First-principles data

PET-OMat-S (machine-learned potential) gives V substituting for Ti in ZrTi2Mo (P4/mmm) (1 in 16) a substitution energy of 0.15 eV.

HSE06 hybrid DFT gives arsenic on the antimony site (8-fold site) in La₃Sb₅Ti (P6₃/mcm) (substitution level 1/20) a substitution energy of -0.11 eV.